| crystal | space group | functional | heat of formation [eV per atom] |
|---|---|---|---|
| Ca₃Fe₁₂Ti₁₆GeO₄₈ | Cm, No. 8 | r2SCAN+U | -2.71 |
| Re₅B₆ | P6₃/mmc, No. 194 | r²SCAN | -0.36 |
| BaHf(BO3)2 | R-3 | r2SCAN+rVV10 | -3.25 |
| Tb4Ru7Si6 | Im-3m | r²SCAN | -0.74 |